{"formula": "LiLaZr2N4", "sg": "Cmcm", "xc": "r²SCAN", "number of 2p electrons per nitrogen atom in filled states": 4.2, "mean energy of the filled nitrogen 2p states measured from the valence band edge [eV]": -2.19}
{"formula": "Y9Al5S21", "sg": "R3", "xc": "r²SCAN", "number of 4d electrons per yttrium atom in filled states": 1.7, "number of 3p electrons per aluminum atom in filled states": 1.6, "number of 3p electrons per sulfur atom in filled states": 4.8, "mean energy of the filled sulfur 3p states measured from the valence band edge [eV]": -2.09}
{"formula": "LiCuO2", "sg": "C2/m", "xc": "r²SCAN", "number of 3d electrons per copper atom in filled states": 9.0, "mean energy of the filled copper 3d states measured from the valence band edge [eV]": -3.12, "number of 2p electrons per oxygen atom in filled states": 5.1, "mean energy of the filled oxygen 2p states measured from the valence band edge [eV]": -2.89}
{"formula": "AlTiW2O8", "sg": "P-1", "xc": "r2SCAN+U", "number of 2p electrons per oxygen atom in filled states": 5.0, "mean energy of the filled oxygen 2p states measured from the valence band edge [eV]": -4.52}
{"formula": "NaV6O11", "sg": "Cmc21", "xc": "r2SCAN+U", "number of 3d electrons per vanadium atom in filled states": 3.0, "mean energy of the filled vanadium 3d states measured from the valence band edge [eV]": -3.38, "number of 2p electrons per oxygen atom in filled states": 5.0, "mean energy of the filled oxygen 2p states measured from the valence band edge [eV]": -4.59}
{"formula": "Cs2TlMg2F7", "sg": "I4/mmm", "xc": "r²SCAN", "number of 5p electrons per cesium atom in filled states": 5.9, "mean energy of the filled cesium 5p states measured from the valence band edge [eV]": -6.42, "number of 6s electrons per thallium atom in filled states": 1.9, "mean energy of the filled thallium 6s states measured from the valence band edge [eV]": -1.85, "number of 6p electrons per thallium atom in filled states": 0.5, "mean energy of the filled thallium 6p states measured from the valence band edge [eV]": -3.42}
{"formula": "Sc6MnGa2", "sg": "P-62m", "xc": "r²SCAN", "number of 4p electrons per gallium atom in filled states": 2.8, "gallium 4p band centre (filled states only, Fermi level at zero) [eV]": -1.77}
{"formula": "Ag2ZrAl", "sg": "Fm-3m", "xc": "r²SCAN", "number of 4d electrons per silver atom in filled states": 9.7, "silver 4d band centre (filled states only, Fermi level at zero) [eV]": -5.93, "number of 4d electrons per zirconium atom in filled states": 3.2, "zirconium 4d band centre (filled states only, Fermi level at zero) [eV]": -2.65, "number of 3p electrons per aluminum atom in filled states": 2.8, "aluminum 3p band centre (filled states only, Fermi level at zero) [eV]": -3.28}
{"formula": "Ca2AgZn", "sg": "P21/m", "xc": "r²SCAN", "number of 4d electrons per silver atom in filled states": 9.9, "silver 4d band centre (filled states only, Fermi level at zero) [eV]": -5.17, "number of 3d electrons per zinc atom in filled states": 10, "zinc 3d band centre (filled states only, Fermi level at zero) [eV]": -7.46}
{"formula": "TaPd6Te", "sg": "P4/mmm", "xc": "r²SCAN", "number of 5d electrons per tantalum atom in filled states": 3.6, "tantalum 5d band centre (filled states only, Fermi level at zero) [eV]": -3.61, "number of 4d electrons per palladium atom in filled states": 9.3, "palladium 4d band centre (filled states only, Fermi level at zero) [eV]": -3.15, "number of 5s electrons per tellurium atom in filled states": 1.8, "tellurium 5s band centre (filled states only, Fermi level at zero) [eV]": -12.16}
{"formula": "Ag2MgF8", "sg": "P21/c", "xc": "r²SCAN", "number of 4d electrons per silver atom in filled states": 8.9, "mean energy of the filled silver 4d states measured from the valence band edge [eV]": -3.01, "number of 2p electrons per fluorine atom in filled states": 5.6, "mean energy of the filled fluorine 2p states measured from the valence band edge [eV]": -2.28}
{"formula": "LaYPdCu", "sg": "Amm2", "xc": "r²SCAN", "number of 5d electrons per lanthanum atom in filled states": 2.3, "lanthanum 5d band centre (filled states only, Fermi level at zero) [eV]": -2.06, "number of 4f electrons per lanthanum atom in filled states": 0.2, "lanthanum 4f band centre (filled states only, Fermi level at zero) [eV]": -1.93, "number of 4d electrons per yttrium atom in filled states": 1.9, "yttrium 4d band centre (filled states only, Fermi level at zero) [eV]": -1.86}